Calculated properties

Crystal & Symmetry & Case & Method & Result \\
\hline
Li2 Nb1 Se2 & Fmm2, #42 & - & SevenNet-0 (machine-learned potential) & E_form -0.7 eV atom⁻¹ \\
B8 Cr1 W1 & C2/m, #12 & (010)-plane biaxial strain: +2.4% & WC & electronic DOS in a window of about ±0.2 eV centered on the Fermi energy 0.105 states/eV per atom \\